Computed values

Ti4CO5 [C2/m], (100) surface, 12.2 Å film by PBEsol -> near-Fermi-level density of states (DOS, window half-width ≈ 0.2 eV) 0.349 states/eV per atom
BaPt2Al2(100) surface [P4/nmm, tetragonal], 11.1 Å thick by rev-vdW-DF2 -> near-Fermi-level density of states (DOS, window half-width ≈ 0.2 eV) 0.525 states/eV per atom
Ta2Al(101) surface [I4/mcm, tetragonal], 9.9 Å thick by HSE06 -> near-Fermi-level density of states (DOS, window half-width ≈ 0.2 eV) 0.612 states/eV per atom
ThCr2Si2-type LaCo2P2(101) surface, 10.6 Å thick by PBEsol -> near-Fermi-level density of states (DOS, window half-width ≈ 0.2 eV) 0.812 states/eV per atom, largest atomic spin magnetic moment 0.000 μB